strontium aluminum niobium oxide Sr<sub>4</sub>AlNbO<sub>8</sub> in P2<sub>1</sub>/c, (102) surface plane, top layer O, then Nb by r²SCAN => energy of occupied surface states above the valence band maximum 0.31 eV, direction-averaged surface stress (tensile positive) 0.9 N/m